Calculated properties

With PBEsol, we obtain for the band of the rock of CH3 bonded to C (2 modes per cell) at the reacting site after the step O-H* + SiMe3(NEt2) → O-SiMe2(NEt2)* + CH4 on amorphous SiO₂ with a surface OH density of 4.1 nm⁻² (cell area 1.5 nm²) (remark: such values missed their lab check in r2SCAN+rVV10; one small patch, and a learned potential made the glass; the product may have lower forms) an ω_harm (intensity-weighted mean) of 1066 cm⁻¹.